Computed values

| Crystal | Case | Theory | Remark | Luminescence band width at 300 K for capture of an electron by the defect with charge +2 [eV] |
|---|---|---|---|---|
| zinc aluminate spinel | oxygen monovacancy (VO) | r2SCAN with HSE06 band edges | further charges may be stable | 0.75 |